DFT results

- Pb2ZrNbO6 (P4/mmm), -1.5% uniaxial strain along [001]: PBE (remark: doubtful) energy relative to the unstrained cell 2.742 meV/atom
- Sr2NbTiO6 (P4/mmm), +2.25% shear strain between [110] and [001]: PET-OMat-S (machine-learned potential) energy relative to the unstrained cell 1.632 meV/atom, shear stress 1.770 GPa